rhombohedral ZrNb3C4 (space group R-3m) | r²SCAN | ħΩ_p 5.6 eV | v_F,rms 0.65 ×10⁶ m/s | density of states at the Fermi level for both spins 0.33 per eV per atom | electron–phonon coupling constant λ 0.90 | transport electron-phonon coupling constant 1.10 | energy below which phonons contribute 50% of the transport coupling constant λ_tr 20 meV
LaPtSn (space group P-62m) | r²SCAN | ħΩ_p 2.1 eV | v_F,rms 0.39 ×10⁶ m/s | logarithmic moment ω_ln of the Eliashberg function 9.6 meV | λ-weighted rms phonon frequency √⟨ω²⟩ 11 meV | electron-phonon coupling constant λ times mean square phonon energy 21 meV² | energy below which phonons contribute 50% of the EPC constant λ 9.3 meV
orthorhombic YSn2 (space group Cmcm) | r²SCAN | ħω_p,a 4.9 eV | ħω_p,b 4.2 eV | c-axis plasma frequency 5.9 eV
SrZn2 (space group Imma) | r²SCAN | ħΩ_p 3.7 eV | v_F,rms 0.50 ×10⁶ m/s | density of states at the Fermi level for both spins 0.50 per eV per atom | electron–phonon coupling constant λ 0.51 | transport electron-phonon coupling constant 0.55 | energy below which phonons contribute 50% of the transport coupling constant λ_tr 10 meV
tetragonal Ti3Mn2Pt (space group P4/mmm) | PBEsol+SOC | ħω_p,a 3.3 eV | c-axis plasma frequency 2.8 eV
Ta5Al3C (space group P63/mcm) | PBEsol+SOC | ħω_p,a 1.6 eV | c-axis plasma frequency 3.3 eV
CuBe (space group Pm-3m) | r²SCAN | ħΩ_p 9.7 eV | v_F,rms 1.22 ×10⁶ m/s | logarithmic moment ω_ln of the Eliashberg function 29 meV | λ-weighted rms phonon frequency √⟨ω²⟩ 39 meV | electron-phonon coupling constant λ times mean square phonon energy 500 meV² | energy below which phonons contribute 50% of the EPC constant λ 22 meV
hexagonal CaPd2Al3 (space group P6/mmm) | r²SCAN | ħΩ_p 4.3 eV | v_F,rms 0.57 ×10⁶ m/s | density of states at the Fermi level for both spins 0.38 per eV per atom | electron–phonon coupling constant λ 0.35 | transport electron-phonon coupling constant 0.35 | energy below which phonons contribute 50% of the transport coupling constant λ_tr 18 meV